Calculated properties

## Ti3InAl2 (space group P4/mmm), (110) surface, 8.1 Å film
DFT (PBEsol) results
surface energy σ: 1.69 J/m^2

## CaSr$_{2}$Ba$_{3}$ (100) surface (space group Cmmm), t$_{film}$ = 13.3 Å
r²SCAN+SOC results
calculated bandgap: 0.00 eV

## Co2AlSi2 (space group P-3m1)
BLYP results
average DOS within approximately ±0.4 eV of the Fermi level: 0.327 states/eV per atom

## TcCs$_{2}$F$_{6}$ (11$\bar{2}$0) surface (space group P$\bar{3}$m1), t$_{film}$ = 12.4 Å
DFT (PBEsol) results
E$_{vac}$ − E$_{F}$: 4.03 eV

## B2 AlPd, tin atom occupying a palladium lattice site, on 1 of 16 sublattice sites
HSE06 hybrid DFT results
remark: doubtful
energy of substitution: 3.21 eV

## CrLiKO$_{4}$ (100) surface (space group I$\bar{4}$), t$_{film}$ = 8.3 Å
HSE06 hybrid DFT results
valence band maximum below the vacuum level: 7.81 eV

## BSi2P (space group I-42d)
DFT (PBEsol) results
E$_{form}$: -0.18 eV per atom

## ordered Cd$_{0.5}$Hg$_{0.5}$Se$_{0.5}$Te$_{0.5}$ (110) surface (space group Pmc2$_{1}$), t$_{film}$ = 7.7 Å
r2SCAN meta-GGA results
surface energy σ: 0.19 J/m^2

## TlCs$_{2}$Sb (100) surface (space group Imm2), t$_{film}$ = 11.5 Å
HSE06 hybrid DFT results
calculated bandgap: 0.59 eV

## In$_{3}$ZrHf$_{2}$, (010)-cut slab, t$_{film}$ ≈ 13 Å, surface ∥ parent {110}_tet, Sn replacing the outermost In
DFT (PBEsol) results
E$_{vac}$ − E$_{F}$: 3.78 eV

## Ag$_{3}$BaSb$_{2}$ (110) surface (space group C2/m), t$_{film}$ = 13.2 Å
r2SCAN meta-GGA results
avg. NN distance r$_{NN}$: 2.896 Å
slab thickness between the outermost nuclei: 12.12 Å
minimum distance between any two atoms: 2.658 Å

## Pb$_{7}$S$_{2}$Se$_{2}$Te$_{3}$ (space group C2/m), neutral lead-on-sulfur antisite defect, supercell size: 42 atoms
r2SCAN meta-GGA results
mean outward displacement of first-shell atoms from the defect site: 0.137 Å
max. displacement of host atoms: 0.303 Å

## GaAuSe$_{2}$ (space group P4$_{2}$/m)
r²SCAN+SOC results
conduction-band effective mass: 0.89 mₑ

## ruthenium dinitride (space group Pnnm), vanadium atom occupying a ruthenium lattice site, on 1 of 8 sublattice sites
SevenNet-0 (machine-learned potential) results
energy of substitution: -2.17 eV

## Sn3WSe8 (space group P-3m1)
rVV10 results
average volume per atom: 26.2 A^3/atom

## Zn$_{3}$PtLa$_{4}$ (space group P4/mmm)
HSE03 results
average DOS within approximately ±0.4 eV of the Fermi level: 0.755 states/eV per atom

## Ga$_{4}$Cr$_{3}$ (space group C2/m)
r2SCAN meta-GGA results
average DOS within approximately ±0.4 eV of the Fermi level: 0.658 states/eV per atom

## Ga$_{3}$PAsSb (space group P1), neutral interstitial copper, 24-atom cell, chemical potentials of the pure elements
SOGGA results
remark: doubtful
formation enthalpy: 1.45 eV

## ordered Ge$_{0.5}$Si$_{4.5}$C (space group Pmm2), neutral vacant silicon site (site 6 of 9), supercell size: 48 atoms
HSE06 hybrid DFT results
average DOS within approximately ±0.4 eV of the Fermi level: 0.080 states/eV per atom

## NiMoTiHf (space group P4mm), neutral vacant hafnium site, supercell size: 32 atoms
optPBE-vdW results
average DOS within approximately ±0.4 eV of the Fermi level: 0.945 states/eV per atom

## AgBi2O3F (space group P21/m), (010) surface, 7.1 Å film
r2SCAN meta-GGA results
electron affinity: 2.67 eV

## Au2AgZn (space group R-3m)
r2SCAN meta-GGA results
E$_{form}$: -0.10 eV per atom

## Au$_{2}$Nb (space group P6/mmm), bismuth atom occupying a niobium lattice site, on 1 of 9 sublattice sites
r²SCAN+rVV10 results
remark: doubtful
energy of substitution: 2.06 eV

## Al$_{2}$GaAs$_{3}$ (100) surface (space group Pmn2$_{1}$), t$_{film}$ = 6.0 Å
HSE06 hybrid DFT results
calculated bandgap: 0.92 eV

## La$_{2}$MgBaO$_{5}$ (space group Immm), strontium atom occupying a barium lattice site, on 1 of 5 sublattice sites
HSE06 hybrid DFT results
energy of substitution: 0.26 eV

## Ni$_{3}$PdTi$_{2}$ZrP$_{4}$ (space group Pm)
DFT (PBEsol) results
average volume per atom: 13.9 A^3/atom

## Ag$_{2}$Au$_{9}$Pd (space group P4/mmm), platinum atom occupying a gold lattice site (site 3 of 4), on 1 of 36 sublattice sites
r²SCAN+SOC results
average DOS within approximately ±0.4 eV of the Fermi level: 0.293 states/eV per atom

## Ta$_{2}$ZrSi$_{2}$ (space group P4/mbm)
DFT (PBEsol) results
average DOS within approximately ±0.4 eV of the Fermi level: 0.341 states/eV per atom

## ordered In$_{0.2}$Ga$_{0.4}$Al$_{0.4}$N (space group I4mm)
HSE06 hybrid DFT results
calculated bandgap: 1.63 eV

## RbTlIn2Cl4 (space group P2/m)
DFT (PBEsol) results
θ$_{D}$ from elastic constants: 134.0 K

## Cu$_{2}$CaGeSe$_{4}$ (100) surface (space group I$\bar{4}$2m), t$_{film}$ = 15.2 Å
mTASK results
electron affinity: 2.95 eV

## BaPt$_{2}$GeBi (010) surface (space group P2$_{1}$/m), t$_{film}$ = 9.3 Å
r2SCAN meta-GGA results
surface energy σ: 0.65 J/m^2